a free-standing (100) film of 6 cation layers cut from monoclinic (P21/c) HfO2, with 2 HCl taken up on each face per 27 Å² cell by r2SCAN+rVV10 (remark: not checked against measurements; sensitive to the arrangement of H; the k-mesh can miss a band edge) => E_vac − E_CBM(bulk) averaged over both faces 4.06 eV
free-standing (110) slab of tetragonal (P42/nmc) ZrO2 with 2 cation layers, orientation given for a 3.6 × 3.6 × 5.2 Å bulk cell, each surface carrying 2 adsorbed H2O per 26 Å² by HSE06 on r2SCAN+rVV10 geometries (remark: not checked against measurements; sensitive to the arrangement of H; the k-mesh can miss a band edge) => E_vac − E_CBM(bulk) averaged over both faces 1.04 eV
Pca2_1 Hf0.5Zr0.5O2 (001) slab in vacuum (12 cation layers), polarization along c, alternating Hf and Zr planes, 1×2 supercell, 1 O²⁻ moved from the negative to the positive surface per 53 Å² cell by one-shot HSE06 on r2SCAN+rVV10 orbitals and geometries (remark: not checked against measurements; the k-mesh can miss a band edge) => bulk-based EA of the positively polarized surface 2.50 eV, bulk-referenced electron affinity (negative polarization face) 2.67 eV
a free-standing (100) film of 6 cation layers cut from θ (C2/m) Al2O3, indexed on a 11.8 × 2.9 × 5.6 Å cell, bare by HSE06 on r2SCAN+rVV10 geometries (remark: not checked against measurements; the k-mesh can miss a band edge) => E_vac − E_CBM(bulk) averaged over both faces 1.20 eV